Computed values

With transition-state theory on r2SCAN-D4//PBE0-D3(BJ), we obtain for the gas-phase reaction GeMe3(NEt2) → GeMe3(NHEt) + C2H4 (remark: not checked against measurements) a log10 of the first-order rate coefficient at the high-pressure limit, in s⁻¹, at 200 °C of -14.6, a log10 of the first-order rate coefficient at the high-pressure limit, in s⁻¹, at 300 °C of -9.7 and a log10 of the first-order rate coefficient at the high-pressure limit, in s⁻¹, at 400 °C of -6.3. Calculations on the gas-phase reaction Si(NHtBu)(NMe2)3 → Si(NH2)(NMe2)3 + Me2C=CH2 with transition-state theory on r2SCAN-D4//PBE0-D3(BJ) (remark: not checked against measurements) yield a log10 of the first-order rate coefficient at the high-pressure limit, in s⁻¹, at 200 °C of -18.0, a log10 of the first-order rate coefficient at the high-pressure limit, in s⁻¹, at 300 °C of -12.5 and a log10 of the first-order rate coefficient at the high-pressure limit, in s⁻¹, at 400 °C of -8.6. Calculations on the gas-phase reaction MoO2HF → MoO2 + HF with transition-state theory on ωB97M-V (remark: not checked against measurements; the saddle lies below the separated products; the program warned about an electronic state; the products need a change of spin) yield a log10 of the first-order rate coefficient at the high-pressure limit, in s⁻¹, at 200 °C of -17.5, a log10 of the first-order rate coefficient at the high-pressure limit, in s⁻¹, at 300 °C of -12.0 and a log10 of the first-order rate coefficient at the high-pressure limit, in s⁻¹, at 400 °C of -8.2. Calculations on the gas-phase reaction BMe2(tBu) → BHMe2 + Me2C=CH2 with transition-state theory on ωB97M-V//PBE0-D3(BJ) (remark: not checked against measurements) yield a log10 of the first-order rate coefficient at the high-pressure limit, in s⁻¹, at 200 °C of -3.5, a log10 of the first-order rate coefficient at the high-pressure limit, in s⁻¹, at 300 °C of -0.8 and a log10 of the first-order rate coefficient at the high-pressure limit, in s⁻¹, at 400 °C of 1.1. With transition-state theory on ωB97M(2)//PBE0-D3(BJ), we obtain for the gas-phase reaction Ti(MeCp)(NMe2)3 → Ti(MeCp)H(NMe2)2 + MeN=CH2 (remark: not checked against measurements) a log10 of the first-order rate coefficient at the high-pressure limit, in s⁻¹, at 200 °C of -11.6, a log10 of the first-order rate coefficient at the high-pressure limit, in s⁻¹, at 300 °C of -7.4 and a log10 of the first-order rate coefficient at the high-pressure limit, in s⁻¹, at 400 °C of -4.4. Calculations on the gas-phase reaction SiMe3(NHtBu) → SiMe3(NH2) + Me2C=CH2 with transition-state theory on ωB97M(2)//PBE0-D3(BJ) (remark: not checked against measurements) yield a log10 of the first-order rate coefficient at the high-pressure limit, in s⁻¹, at 200 °C of -19.7, a log10 of the first-order rate coefficient at the high-pressure limit, in s⁻¹, at 300 °C of -13.9 and a log10 of the first-order rate coefficient at the high-pressure limit, in s⁻¹, at 400 °C of -9.8. Calculations on the gas-phase reaction ZnH(OiPr) → ZnH2 + Me2CO with transition-state theory on r2SCAN-D4//PBE0-D3(BJ) (remark: not checked against measurements) yield a log10 of the first-order rate coefficient at the high-pressure limit, in s⁻¹, at 200 °C of 0.0, a log10 of the first-order rate coefficient at the high-pressure limit, in s⁻¹, at 300 °C of 2.4 and a log10 of the first-order rate coefficient at the high-pressure limit, in s⁻¹, at 400 °C of 4.1. With transition-state theory on CCSD(T)//PBE0-D3(BJ), we obtain for the gas-phase reaction Ti(iBu)Cl3 → TiHCl3 + Me2C=CH2 (remark: not checked against measurements; the saddle lies below the separated products) a log10 of the first-order rate coefficient at the high-pressure limit, in s⁻¹, at 200 °C of 0.2, a log10 of the first-order rate coefficient at the high-pressure limit, in s⁻¹, at 300 °C of 2.5 and a log10 of the first-order rate coefficient at the high-pressure limit, in s⁻¹, at 400 °C of 4.1. Calculations on the gas-phase reaction BH2(NiPr2) → BH + HNiPr2 with transition-state theory on CCSD(T)//PBE0-D3(BJ) (remark: not checked against measurements; the saddle lies below the separated products) yield a log10 of the first-order rate coefficient at the high-pressure limit, in s⁻¹, at 200 °C of -34.8, a log10 of the first-order rate coefficient at the high-pressure limit, in s⁻¹, at 300 °C of -26.3 and a log10 of the first-order rate coefficient at the high-pressure limit, in s⁻¹, at 400 °C of -20.3. With transition-state theory on CCSD(T)//PBE0-D3(BJ), we obtain for the gas-phase reaction SiH3(StBu) → SiH3(SH) + Me2C=CH2 (remark: not checked against measurements) a log10 of the first-order rate coefficient at the high-pressure limit, in s⁻¹, at 200 °C of -11.9, a log10 of the first-order rate coefficient at the high-pressure limit, in s⁻¹, at 300 °C of -7.3 and a log10 of the first-order rate coefficient at the high-pressure limit, in s⁻¹, at 400 °C of -4.2. Calculations on the gas-phase reaction AlH2(vinyl) → AlH3 + C2H2 with transition-state theory on PBE0-D3(BJ) (remark: not checked against measurements; the saddle lies below the separated products) yield a log10 of the first-order rate coefficient at the high-pressure limit, in s⁻¹, at 200 °C of -7.5, a log10 of the first-order rate coefficient at the high-pressure limit, in s⁻¹, at 300 °C of -3.8 and a log10 of the first-order rate coefficient at the high-pressure limit, in s⁻¹, at 400 °C of -1.3. With transition-state theory on ωB97M(2)//PBE0-D3(BJ), we obtain for the gas-phase reaction GaMe2(nBu) → GaHMe2 + C4H8 (C4H8: 1-butene) (remark: not checked against measurements) a log10 of the first-order rate coefficient at the high-pressure limit, in s⁻¹, at 200 °C of -2.6, a log10 of the first-order rate coefficient at the high-pressure limit, in s⁻¹, at 300 °C of 0.2 and a log10 of the first-order rate coefficient at the high-pressure limit, in s⁻¹, at 400 °C of 2.2. Calculations on the gas-phase reaction BCl2(OiPr) → BCl2(OH) + propene with transition-state theory on PBE0-D3(BJ) (remark: not checked against measurements) yield a log10 of the first-order rate coefficient at the high-pressure limit, in s⁻¹, at 200 °C of -10.9, a log10 of the first-order rate coefficient at the high-pressure limit, in s⁻¹, at 300 °C of -6.6 and a log10 of the first-order rate coefficient at the high-pressure limit, in s⁻¹, at 400 °C of -3.5. Calculations on the gas-phase reaction B(vinyl)3 → BH(vinyl)2 + C2H2 with transition-state theory on ωB97M-V//PBE0-D3(BJ) (remark: not checked against measurements) yield a log10 of the first-order rate coefficient at the high-pressure limit, in s⁻¹, at 200 °C of -8.8, a log10 of the first-order rate coefficient at the high-pressure limit, in s⁻¹, at 300 °C of -4.7 and a log10 of the first-order rate coefficient at the high-pressure limit, in s⁻¹, at 400 °C of -1.8. Calculations on the gas-phase reaction Si(iBu)(NMe2)3 → SiH(NMe2)3 + Me2C=CH2 with transition-state theory on PBE0-D3(BJ) (remark: not checked against measurements) yield a log10 of the first-order rate coefficient at the high-pressure limit, in s⁻¹, at 200 °C of -21.2, a log10 of the first-order rate coefficient at the high-pressure limit, in s⁻¹, at 300 °C of -15.2 and a log10 of the first-order rate coefficient at the high-pressure limit, in s⁻¹, at 400 °C of -11.0. Calculations on the gas-phase reaction Ga(NMe2)3 → GaH(NMe2)2 + MeN=CH2 with transition-state theory on ωB97M-V//PBE0-D3(BJ) (remark: not checked against measurements) yield a log10 of the first-order rate coefficient at the high-pressure limit, in s⁻¹, at 200 °C of -7.7, a log10 of the first-order rate coefficient at the high-pressure limit, in s⁻¹, at 300 °C of -4.0 and a log10 of the first-order rate coefficient at the high-pressure limit, in s⁻¹, at 400 °C of -1.4. With transition-state theory on r2SCAN-D4//ωB97M-V, we obtain for the gas-phase reaction GeH3Br → GeH2 + HBr (remark: not checked against measurements; the saddle lies below the separated products) a log10 of the first-order rate coefficient at the high-pressure limit, in s⁻¹, at 200 °C of -8.9, a log10 of the first-order rate coefficient at the high-pressure limit, in s⁻¹, at 300 °C of -4.4 and a log10 of the first-order rate coefficient at the high-pressure limit, in s⁻¹, at 400 °C of -1.2. With transition-state theory on ωB97M(2)//PBE0-D3(BJ), we obtain for the gas-phase reaction Ga(NEt2) → Ga(NHEt) + C2H4 (remark: not checked against measurements; a lower saddle may have been missed) a log10 of the first-order rate coefficient at the high-pressure limit, in s⁻¹, at 200 °C of -17.5, a log10 of the first-order rate coefficient at the high-pressure limit, in s⁻¹, at 300 °C of -12.1 and a log10 of the first-order rate coefficient at the high-pressure limit, in s⁻¹, at 400 °C of -8.2. Calculations on the gas-phase reaction SnH2 → Sn + H2 with transition-state theory on ωB97M-V (remark: not checked against measurements; spin-contaminated; the products need a change of spin) yield a log10 of the first-order rate coefficient at the high-pressure limit, in s⁻¹, at 200 °C of -1.8, a log10 of the first-order rate coefficient at the high-pressure limit, in s⁻¹, at 300 °C of 0.8 and a log10 of the first-order rate coefficient at the high-pressure limit, in s⁻¹, at 400 °C of 2.7. Calculations on the gas-phase reaction TeEt2 → TeHEt + C2H4 with transition-state theory on ωB97M-V//PBE0-D3(BJ) (remark: not checked against measurements; spin-contaminated) yield a log10 of the first-order rate coefficient at the high-pressure limit, in s⁻¹, at 200 °C of -14.6, a log10 of the first-order rate coefficient at the high-pressure limit, in s⁻¹, at 300 °C of -9.6 and a log10 of the first-order rate coefficient at the high-pressure limit, in s⁻¹, at 400 °C of -6.1. With transition-state theory on CCSD(T)//PBE0-D3(BJ), we obtain for the gas-phase reaction GeH3(NiPr2) → GeH2 + HNiPr2 (remark: not checked against measurements) a log10 of the first-order rate coefficient at the high-pressure limit, in s⁻¹, at 200 °C of -10.2, a log10 of the first-order rate coefficient at the high-pressure limit, in s⁻¹, at 300 °C of -6.1 and a log10 of the first-order rate coefficient at the high-pressure limit, in s⁻¹, at 400 °C of -3.2. Calculations on the gas-phase reaction GaH2(vinyl) → GaH + C2H4 with transition-state theory on PBE0-D3(BJ) (remark: not checked against measurements) yield a log10 of the first-order rate coefficient at the high-pressure limit, in s⁻¹, at 200 °C of -13.8, a log10 of the first-order rate coefficient at the high-pressure limit, in s⁻¹, at 300 °C of -9.0 and a log10 of the first-order rate coefficient at the high-pressure limit, in s⁻¹, at 400 °C of -5.7. With transition-state theory on r2SCAN-D4//PBE0-D3(BJ), we obtain for the gas-phase reaction Bi(OiPr)3 → BiH(OiPr)2 + Me2CO (remark: not checked against measurements) a log10 of the first-order rate coefficient at the high-pressure limit, in s⁻¹, at 200 °C of -0.9, a log10 of the first-order rate coefficient at the high-pressure limit, in s⁻¹, at 300 °C of 1.7 and a log10 of the first-order rate coefficient at the high-pressure limit, in s⁻¹, at 400 °C of 3.6. With transition-state theory on ωB97M(2)//PBE0-D3(BJ), we obtain for the gas-phase reaction Ti(NMe2)3(OMe) → TiH(NMe2)3 + HCHO (remark: not checked against measurements; the saddle lies below the separated products) a log10 of the first-order rate coefficient at the high-pressure limit, in s⁻¹, at 200 °C of -15.0, a log10 of the first-order rate coefficient at the high-pressure limit, in s⁻¹, at 300 °C of -10.2 and a log10 of the first-order rate coefficient at the high-pressure limit, in s⁻¹, at 400 °C of -6.8.